Relaxed structures from a DFT study of one Ca atom on free-standing monolayer 1H-MoTe2 with two Te vacancies, one in each face and as close as they can be

They can include metastable forms and reference structures, such as a clean host or a free molecule. Learned potentials proposed many of the starting structures, and made any amorphous part.

A slab (CaMo21Te40), relaxed in r2SCAN+rVV10:
62
Lattice="15.928 3.0653 0 -10.6187 12.2614 0 0 0 18" pbc="T T F"
Te -1.705 3.033 6.796
Te 1.687 3.009 6.797
Te 5.271 3.03 6.838
Te -3.53 6.111 6.832
Te 3.524 6.092 6.844
Te 7.084 6.095 6.838
Te 10.654 6.107 6.835
Te 0.003 6.163 6.814
Te -5.324 9.185 6.806
Te -1.777 9.218 6.836
Te 1.792 9.225 6.831
Te 5.305 9.164 6.809
Te 8.837 9.185 6.85
Te -3.614 12.276 6.848
Te 0.012 12.285 6.817
Te 3.629 12.344 6.846
Te 7.037 12.284 6.81
Te 8.904 3.064 6.855
Te 12.627 3.097 6.87
Te -7.359 12.248 6.89
Mo 5.401 13.58 8.543
Mo 1.234 1.034 8.592
Mo 5.185 1.014 8.626
Mo 3.487 4.027 8.626
Mo -3.503 4.052 8.624
Mo -0.005 4.122 8.616
Mo 7.072 4.055 8.633
Mo 10.722 4.09 8.63
Mo 14.627 4.125 8.592
Mo 5.309 7.13 8.627
Mo 8.86 7.123 8.631
Mo -5.298 7.156 8.622
Mo -1.764 7.157 8.62
Mo 1.765 7.169 8.623
Mo -7.12 10.126 8.611
Mo -3.58 10.217 8.62
Mo 0.014 10.249 8.618
Mo 3.598 10.232 8.613
Mo 7.021 10.22 8.615
Mo -1.772 13.268 8.625
Mo 1.816 13.273 8.608
Te 12.654 3.091 10.347
Te -7.381 12.244 10.319
Te 3.661 12.377 10.338
Te -1.685 3.019 10.428
Te 1.663 2.994 10.429
Te 5.271 3.032 10.419
Te 8.904 3.058 10.402
Te -3.528 6.114 10.412
Te 3.519 6.094 10.406
Te 7.081 6.099 10.422
Te 10.653 6.115 10.422
Te 0 6.162 10.424
Te -5.327 9.189 10.427
Te -1.776 9.219 10.402
Te 1.795 9.233 10.405
Te 5.303 9.169 10.427
Te 8.832 9.2 10.397
Te -3.609 12.27 10.399
Te 0.022 12.284 10.416
Te 7 12.329 10.383
Ca 5.303 15.226 11.204

A slab (CaMo21Te40), relaxed in r2SCAN+rVV10:
62
Lattice="15.928 3.0653 0 -10.6187 12.2614 0 0 0 18" pbc="T T F"
Te 12.552 3.001 6.804
Te 1.81 3.084 6.774
Te 5.357 3.054 6.816
Te -3.483 6.039 6.848
Te 7.145 6.117 6.839
Te 10.719 6.082 6.839
Te 0.04 6.153 6.793
Te -5.335 9.182 6.826
Te -1.774 9.182 6.844
Te 1.807 9.21 6.828
Te 5.341 9.194 6.831
Te -0.001 12.237 6.815
Te -3.577 12.259 6.832
Te 3.572 12.3 6.806
Te 6.959 12.366 6.848
Te -1.544 2.82 6.905
Te 8.931 3.048 6.854
Te 3.583 6.123 6.857
Te 8.861 9.2 6.862
Te -7.29 12.31 6.904
Mo 5.269 1.05 8.617
Mo 1.351 1.124 8.551
Mo 14.525 3.601 8.595
Mo -3.425 3.96 8.626
Mo 3.587 4.032 8.62
Mo 10.756 4.045 8.628
Mo 7.125 4.071 8.631
Mo 0.161 4.151 8.614
Mo -5.263 7.135 8.626
Mo -1.726 7.114 8.62
Mo 5.37 7.15 8.634
Mo 8.922 7.118 8.635
Mo 1.78 7.17 8.624
Mo -7.139 10.194 8.607
Mo -3.572 10.216 8.619
Mo 0.022 10.215 8.622
Mo 3.588 10.23 8.625
Mo 7.048 10.255 8.633
Mo -1.759 13.245 8.625
Mo 1.783 13.236 8.619
Mo 5.13 13.589 8.589
Te -1.529 2.806 10.301
Te -7.319 12.314 10.282
Te 1.78 3.03 10.431
Te 8.933 3.042 10.402
Te 12.58 2.991 10.423
Te 5.354 3.05 10.43
Te -3.48 6.045 10.399
Te 0.037 6.148 10.442
Te 3.57 6.112 10.395
Te 7.143 6.114 10.427
Te 10.719 6.082 10.421
Te -5.34 9.191 10.408
Te -1.776 9.181 10.396
Te 1.803 9.211 10.419
Te 5.334 9.19 10.431
Te 8.867 9.206 10.4
Te 0.002 12.235 10.428
Te -3.58 12.256 10.41
Te 3.58 12.321 10.417
Te 6.953 12.396 10.38
Ca -10.479 12.271 11.226

A slab (CaMo21Te40), relaxed in r2SCAN+rVV10:
62
Lattice="15.928 3.0653 0 -10.6187 12.2614 0 0 0 18" pbc="T T F"
Te 12.309 2.951 7.059
Te 0.01 6.15 7.138
Te 3.561 6.317 7.074
Te -5.28 9.111 7.136
Te -3.477 12.16 7.06
Te -0.089 12.205 7.129
Te 3.4 12.296 7.052
Te 8.785 3.043 7.151
Te 1.762 3.189 7.153
Te -3.51 5.982 7.191
Te 7.069 6.149 7.173
Te 10.641 6.098 7.174
Te -1.804 9.118 7.166
Te 1.736 9.221 7.151
Te 5.321 9.318 7.171
Te 8.802 9.259 7.198
Te -7.049 12.175 7.192
Te -1.601 2.707 7.271
Te 5.188 3.011 7.274
Te 6.859 12.583 7.271
Mo 14.1 3.447 8.937
Mo 10.578 4.031 8.941
Mo -0.056 10.192 8.948
Mo 3.491 10.265 8.945
Mo -1.827 13.236 8.947
Mo 1.641 13.218 8.94
Mo 4.725 13.579 8.937
Mo 3.183 1.866 9.002
Mo 7.049 4.085 8.956
Mo 0.026 4.193 8.983
Mo 3.453 4.466 8.974
Mo 12.457 6.98 8.966
Mo -5.274 7.107 8.966
Mo -1.759 7.084 8.962
Mo 1.78 7.193 8.964
Mo 5.306 7.234 8.957
Mo 8.846 7.163 8.958
Mo -6.956 10.119 8.984
Mo -3.548 10.187 8.964
Mo 7.021 10.373 8.968
Mo -5.083 13.026 8.973
Te -1.618 2.7 10.675
Te 5.221 3.027 10.671
Te 8.8 3.044 10.741
Te -3.51 5.986 10.737
Te 7.071 6.149 10.738
Te 10.626 6.083 10.733
Te -1.791 9.125 10.749
Te 8.804 9.249 10.728
Te 5.305 9.313 10.74
Te 6.843 12.579 10.673
Te 12.304 2.948 10.804
Te 0.004 6.179 10.804
Te -5.257 9.094 10.809
Te 1.738 9.237 10.751
Te -6.95 12.149 10.828
Te -0.078 12.21 10.758
Te 3.396 12.296 10.813
Ca 0.575 0.35 10.948
Te 1.785 3.271 10.865
Te 3.571 6.345 10.854
Te -3.436 12.162 10.86

A slab (CaMo21Te40), relaxed in r2SCAN+rVV10:
62
Lattice="15.928 3.0653 0 -10.6187 12.2614 0 0 0 18" pbc="T T F"
Te 8.646 2.948 7.094
Te 12.271 2.961 7.103
Te -3.497 6.184 7.096
Te 3.553 6.272 7.096
Te -3.504 12.129 7.073
Te 7.152 12.169 7.063
Te 3.545 12.308 7.094
Te -1.647 3.078 7.206
Te 1.663 3.185 7.189
Te 7.073 6.079 7.205
Te 0.027 6.307 7.156
Te 8.922 9.096 7.171
Te -1.744 9.186 7.155
Te 1.78 9.255 7.153
Te -7.139 12.135 7.171
Te 5.149 2.956 7.332
Te 10.727 6.003 7.333
Te -5.292 9.143 7.305
Te 5.327 9.256 7.318
Te -0.024 12.262 7.321
Ca 0.094 0.831 9
Mo 3.137 1.812 9
Mo 10.356 3.698 9
Mo 7.063 4.029 9
Mo -3.368 4.335 9
Mo -0.005 4.405 9
Mo 3.383 4.426 9
Mo 12.73 4.789 9
Mo -5.242 6.999 9
Mo 5.3 7.1 9
Mo 8.843 7.098 9
Mo -1.793 7.197 9
Mo 1.838 7.258 9
Mo -7.21 10.112 9
Mo 0.001 10.114 9
Mo -3.412 10.221 9
Mo 7.272 10.23 9
Mo 3.411 10.331 9
Mo 5.388 12.731 9
Mo -5.164 12.885 9
Mo -1.969 13.27 9
Mo 1.884 13.315 9
Te 5.149 2.956 10.668
Te 10.727 6.003 10.667
Te -5.292 9.144 10.696
Te 5.327 9.256 10.682
Te -0.024 12.262 10.679
Te -1.647 3.078 10.794
Te 1.663 3.185 10.811
Te 7.073 6.079 10.795
Te 0.027 6.308 10.844
Te 8.922 9.096 10.829
Te -1.744 9.186 10.845
Te 1.78 9.255 10.847
Te -7.139 12.134 10.83
Te 8.646 2.948 10.907
Te 12.271 2.961 10.897
Te -3.497 6.184 10.904
Te 3.553 6.273 10.904
Te -3.504 12.129 10.927
Te 7.152 12.169 10.937
Te 3.545 12.308 10.906

A slab (CaMo21Te40), relaxed in r2SCAN+rVV10:
62
Lattice="15.928 3.0653 0 -10.6187 12.2614 0 0 0 18" pbc="T T F"
Te 12.329 3.02 7.06
Te -1.794 3.093 7.09
Te -3.55 6.122 7.144
Te 3.522 6.298 7.082
Te 1.711 9.241 7.127
Te -3.458 12.179 7.08
Te 7.119 12.216 7.072
Te 3.483 12.289 7.064
Te 8.762 3.031 7.162
Te 1.661 3.173 7.179
Te 7.022 6.114 7.18
Te 8.861 9.138 7.159
Te -1.783 9.17 7.154
Te -7.089 12.157 7.181
Te 5.181 3.014 7.328
Te 10.617 6.074 7.325
Te -0.013 6.204 7.269
Te -5.287 9.143 7.285
Te 5.277 9.282 7.342
Te 0.014 12.277 7.336
Ca 0.665 0.292 9.003
Mo 3.19 1.882 9
Mo 10.568 3.869 9
Mo -0.141 4.108 9
Mo 7.077 4.098 9
Mo -3.443 4.167 9
Mo 13.579 4.348 9
Mo 3.35 4.468 9
Mo -5.296 7.018 9
Mo 5.258 7.103 9
Mo -1.868 7.189 9
Mo 8.743 7.152 9
Mo 1.837 7.285 9
Mo -7.17 10.113 9
Mo -0.032 10.096 9
Mo -3.441 10.241 9
Mo 3.304 10.336 9
Mo 7.24 10.277 9
Mo 5.282 12.636 9
Mo -5.115 12.958 9
Mo -1.906 13.304 9
Mo 1.927 13.394 9
Te 5.181 3.014 10.673
Te 10.617 6.074 10.675
Te -0.013 6.204 10.732
Te -5.287 9.143 10.715
Te 5.277 9.282 10.658
Te 0.014 12.277 10.664
Te 8.762 3.031 10.838
Te 1.661 3.173 10.822
Te 7.022 6.114 10.82
Te 8.861 9.138 10.841
Te -1.783 9.17 10.846
Te -7.088 12.156 10.82
Te 12.329 3.02 10.94
Te -1.795 3.093 10.91
Te -3.55 6.122 10.857
Te 3.522 6.299 10.918
Te 1.711 9.241 10.873
Te -3.457 12.179 10.921
Te 7.118 12.216 10.928
Te 3.483 12.289 10.936

A slab (CaMo21Te40), relaxed in r2SCAN+rVV10:
62
Lattice="15.928 3.0653 0 -10.6187 12.2614 0 0 0 18" pbc="T T F"
Te 12.225 2.883 7.072
Te 3.587 6.37 7.099
Te -3.456 12.145 7.078
Te 3.299 12.244 7.074
Te 8.792 3.039 7.207
Te 1.82 3.254 7.173
Te -3.516 5.953 7.239
Te -0.003 6.144 7.151
Te 10.656 6.076 7.22
Te 7.095 6.19 7.219
Te -5.302 9.114 7.159
Te -1.835 9.092 7.209
Te 1.704 9.2 7.207
Te 8.788 9.287 7.243
Te 5.31 9.361 7.212
Te -6.982 12.208 7.19
Te -0.136 12.161 7.17
Te -1.569 2.585 7.322
Te 5.274 3.064 7.274
Te 6.768 12.678 7.32
Ca 0.904 0.606 8.999
Mo 3.341 1.956 9
Mo 13.919 3.341 9
Mo 10.573 4.012 9
Mo 7.079 4.12 9
Mo 0.024 4.201 9
Mo 3.536 4.532 9
Mo 12.487 6.928 9
Mo -5.282 7.122 9
Mo -1.763 7.057 9
Mo 1.767 7.164 9
Mo 8.873 7.183 9
Mo 5.323 7.281 9
Mo -6.97 10.154 9
Mo -3.579 10.183 9
Mo -0.1 10.165 9
Mo 3.456 10.254 9
Mo 6.998 10.438 9
Mo -5.01 13.041 9
Mo -1.843 13.216 9
Mo 1.56 13.164 9
Mo 4.555 13.471 9
Te -1.568 2.585 10.678
Te 5.273 3.064 10.726
Te 6.768 12.678 10.68
Te 8.792 3.039 10.793
Te 1.82 3.254 10.826
Te -3.516 5.953 10.761
Te -0.003 6.144 10.849
Te 10.656 6.076 10.78
Te 7.095 6.19 10.781
Te -5.302 9.114 10.841
Te -1.835 9.092 10.79
Te 1.704 9.2 10.793
Te 8.788 9.287 10.757
Te 5.31 9.361 10.787
Te -6.982 12.208 10.809
Te -0.136 12.161 10.83
Te 12.225 2.883 10.928
Te 3.587 6.37 10.9
Te -3.456 12.145 10.922
Te 3.299 12.244 10.926
